First-principles data

With r2SCAN, we obtain for CaPd2GaGe (P4/nmm, tetragonal) a Pd 4d electron count per atom (filled states) of 9.3, an occupied Pd 4d band centre relative to EF of -3.63 eV, a Ga 4s electron count per atom (filled states) of 1.2, an occupied Ga 4s band centre relative to EF of -6.50 eV, a Ga 4p electron count per atom (filled states) of 2.3 and an occupied Ga 4p band centre relative to EF of -3.06 eV.